Simulation summary

Q: What does DD-PBE0 on HSE06 geometries give for Ga on In's site next to Mg on In's site in bixbyite In2O3 (Ia-3) (charge 0, spin 1/2, on the In site with 6 O at a mean 2.18 Å and the In site with 6 O at a mean 2.19 Å, about C1 symmetry, nucleus: In with 6 O at 2.18 to 2.20 Å, 3.78 Å from the atom with the most spin) (remark: a lower, rearranged state exists; the isotropic part lacks core polarization)?
A: The isotropic part of the ¹¹⁵In hyperfine interaction is -26.7 MHz and the axial hyperfine parameter b for indium-115 (with A∥ = a + 2b) is -0.52 MHz.

Q: What does PBEsol on HSE06 geometries give for antisite Zn on the Ga sublattice neighboring Ga-site Sn in InGaZnO4 (IGZO) (#10) (Ga and Zn ordered in rows, charge +1, spin 1/2, about C1 symmetry, nucleus: In with 6 O at 2.15 to 2.23 Å, 4.64 Å from the atom with the most spin) (remark: the isotropic part lacks core polarization)?
A: The isotropic part of the ¹¹⁵In hyperfine interaction is -28.0 MHz and the axial hyperfine parameter b for indium-115 (with A∥ = a + 2b) is 0.55 MHz.

Task: estimate the DD-PBE0 on HSE06 geometries result for N on P's site next to a vacancy of P in zinc-blende InP (F-43m) (charge 0, spin 1/2, about C1 symmetry, nucleus: In with 1 N at 2.25 Å and 2 P at 2.64 Å, with the most spin) (remark: this charge is never the stable one; the isotropic part lacks core polarization).
Answer: isotropic part of the ¹¹⁵In hyperfine interaction 3248 MHz and axial hyperfine parameter b for indium-115 (with A∥ = a + 2b) 73.0 MHz